DFT results

C12H14N4O6Zn in P-1, no. 2 by r²SCAN+D3(BJ) => E_form -0.46 eV per atom
Zr2Ti2Zn in Cmmm, no. 65 by LDA (remark: doubtful: it includes the strain energy of another functional's geometry) => E_form -0.03 eV per atom
K3LuH2F4 in C2/m by AM05 (remark: doubtful: it includes the strain energy of another functional's geometry) => E_form -2.25 eV per atom
CdH12TeO9 in R3 by LDA (remark: doubtful: it includes the strain energy of another functional's geometry) => E_form -1.31 eV per atom
Pb4Rh2Au2CN in I4/mmm, no. 139 by MACE-MPA-0 (machine-learned potential) => E_form 0.36 eV per atom
Li3NbO4 in I-42m, no. 121 by MS1 => E_form -2.55 eV per atom
KVCl6 in F-43m by SevenNet-0 (machine-learned potential) => E_form -1.35 eV per atom
CoIrNiAl in Pmmm, no. 47 by PBEsol => E_form -0.33 eV per atom
hexagonal beta-CuCNS by r2SCAN => E_form 0.08 eV per atom
Nb3Pt5 in P4/mmm, no. 123 by PET-OMat-S (machine-learned potential) => E_form -0.58 eV per atom
BaPdC2O6 in R-3m, no. 166 by r²SCAN-L (remark: doubtful: it includes the strain energy of another functional's geometry) => E_form -1.57 eV per atom
Mg2Cu3Ge in P6_3/mmc, no. 194 by WC => E_form -0.24 eV per atom
Na3LuCl6 in R-3, no. 148 by LDA => E_form -2.14 eV per atom
In4GeO4 in Cmc2_1, no. 36 by PBEsol => E_form -1.06 eV per atom
normal spinel Fe2TiO4 by PBEsol => E_form -1.90 eV per atom [experiment: formation enthalpy -356 kcal/mol (spinel, 298 K)]
Eu3SnSeTe3 in R3m by r2SCAN => E_form -1.59 eV per atom
Na2LiPSe4 in I-4, no. 82 by r2SCAN => E_form -0.91 eV per atom
CaCuOS in P4/nmm, no. 129 by PBEsol+D3(BJ) => E_form -1.20 eV per atom
NiTaF6 in Fm-3m, no. 225 by r2SCAN => E_form -2.83 eV per atom
Co2Pt2Ni3 in C2/m by LDA (remark: doubtful: it includes the strain energy of another functional's geometry) => E_form -0.04 eV per atom
GaAl4AsSb4 in Cm, no. 8 by MACE-MPA-0 (machine-learned potential) => E_form -0.21 eV per atom
InGa3AsSb3 in Amm2, no. 38 by BEEF-vdW => E_form -0.18 eV per atom
PbMoF6 in R-3, no. 148 by r2SCAN => E_form -2.63 eV per atom
ZrCu3S4 in P-43m, no. 215 by LDA => E_form -0.67 eV per atom
CO2 in P42/mnm by LDA (remark: doubtful: it includes the strain energy of another functional's geometry) => E_form -1.41 eV per atom
Pd7Ni2Sn2Sb in P-3m1, no. 164 by PBEsol => E_form -0.36 eV per atom
Ti3Rh4Ni in P4/mmm, no. 123 by revTPSS (remark: doubtful: it includes the strain energy of another functional's geometry) => E_form -0.62 eV per atom
Mg2SnTe4 in I-42m, no. 121 by BLYP+D3(BJ) => E_form -0.53 eV per atom
ZrV2Se4 in Cm by MACE-MPA-0 (machine-learned potential) => E_form -0.92 eV per atom
Pt2AuTe6 in P-31m, no. 162 by LDA => E_form -0.33 eV per atom
Pb4Zn4S7Se in P3m1, no. 156 by PET-OMat-S (machine-learned potential) (remark: doubtful: it includes the strain energy of another functional's geometry) => E_form -0.54 eV per atom
HfTiRhAg3 in P4mm, no. 99 by SevenNet-l3i5 (machine-learned potential) => E_form -0.23 eV per atom